{"formula": "monoclinic Ir2La8Ru3", "sg": "C2/m, #12", "xc": "r2SCAN meta-GGA", "number of 5d electrons per iridium atom in filled states": 8.0, "DOS-weighted average of E − EF over occupied Ir 5d states [eV]": -2.62}
{"formula": "tetragonal Co2CuMnN", "sg": "P4/mmm, #123", "xc": "r2SCAN meta-GGA", "number of 3d electrons per manganese atom in filled states": 5.6, "DOS-weighted average of E − EF over occupied Mn 3d states [eV]": -2.90, "number of 3d electrons per cobalt atom in filled states": 7.7, "DOS-weighted average of E − EF over occupied Co 3d states [eV]": -2.45, "number of 3d electrons per copper atom in filled states": 9.7, "DOS-weighted average of E − EF over occupied Cu 3d states [eV]": -2.97}